compound  space group  method  remark  energy of formation [eV/atom]
Ba2SrPd6Sn3  C2/m, monoclinic  HSE06  -  -0.84
MgIrCuAl  F-43m, cubic  MACE-MPA-0 (machine-learned potential)  -  -0.44
Y2MoO2  I4/mmm, tetragonal  PBEsol  not the ground state  -1.64
ordered Mg0.75Hg0.25O  Pmm2, orthorhombic  MACE-MPA-0 (machine-learned potential)  -  -2.06